{"formula": "c-silicon", "case": "Zn_Si–B_Si complex, charge -1, atom: Zn with 3 Si at 2.33 Å and 1 B at 2.98 Å, part of the defect", "xc": "r²SCAN ΔSCF", "remark": "such values missed their lab check, which had only other elements; one k-point can split like atoms by about 0.3 eV", "initial-state part of the Zn 2p shift (relative to Zn on Si's site at charge -2) [eV]": 0.48}